According to DFT-PBE, Zn4S3Se in Pm has a ΔEf of -0.8 eV/atom.
At the DFT-PBEsol level, FeCo in P-6m2, #187 (remark: doubtful: a missing or small moment may come from starting with too little spin, or none) shows a ΔEf of 0.1 eV/atom.
According to DFT-PBEsol, Mn6TeSe5 in R32, #155 (remark: doubtful: it includes the strain energy of another functional's geometry) has a ΔEf of -0.4 eV/atom.
At the SevenNet-l3i5 (machine-learned potential) level, In4NI in P3m1 (remark: doubtful: it includes the strain energy of another functional's geometry) shows a ΔEf of 0.1 eV/atom.